compound; symmetry; functional; electronic permittivity by independent particles; spread of the onset of absorption between polarisations [eV]
Na2CoH5; P4/mmm; r²SCAN with independent particles and r²SCAN's gap; 3.70; 2.38